Computed values

Compound & System & Functional & Remark & Ti 2p3/2 binding energy shift relative to the substrate peak [eV] & Initial-state part of BE(Ti 2p3/2) − BE(substrate Ti 2p3/2) [eV] & Final-state contribution to the Ti 2p3/2 core-level shift relative to the substrate peak [eV] \\
\hline
TiN(111) with a complete NH monolayer at the would-be N positions & surface Ti atom (bonded to 6 N; 1.1 Å below the surface's top heavy atom; one of 12 alike) & r²SCAN ΔSCF on r²SCAN+rVV10 geometries & its lab check passed, but had no case like this; an idealized termination & 0.20 & 0.04 & 0.16 \\